Calculated properties

1. ZnCuMg₆ [No. 139], (100)-oriented surface, t_film = 11.0 Å: HISS workfunction 3.93 eV
2. Ag4Zn [C2/m], (100) surface, 9.5 Å film: HSEsol workfunction 3.99 eV
3. RhKTe₂ [No. 164], (101̄0)-oriented surface, t_film = 7.1 Å: r2SCAN workfunction 4.22 eV
4. SnPd₂Pt₂ [No. 12], (001)-oriented surface, t_film = 13.3 Å: rev-vdW-DF2 workfunction 5.39 eV
5. ZrNi5B2 [Immm], (100) surface, 8.4 Å film: LDA workfunction 4.46 eV
6. Sn₂AgAu [No. 11], (001)-oriented surface, t_film = 14.1 Å: r2SCAN workfunction 4.18 eV
7. Mn₃Ta₂Si [No. 194], (101̄0)-oriented surface, t_film = 12.5 Å: PBEsol workfunction 4.59 eV
8. CuRh₂Mg₃ [No. 123], (110)-oriented surface, t_film = 8.9 Å: optB88-vdW workfunction 3.96 eV
9. Ca2AuGe2 [C2/m], (010) surface, 8.9 Å film: PBEsol workfunction 3.46 eV
10. W5Ag2 [C2/m], (100) surface, 9.2 Å film: HSE06 workfunction 4.37 eV
11. Au₂Pd [No. 166], (101̄1)-oriented surface, t_film = 3.7 Å: PBEsol workfunction 5.20 eV
12. Ag₄SbSe₄ [No. 12], (110)-oriented surface, t_film = 14.7 Å: PBEsol workfunction 5.24 eV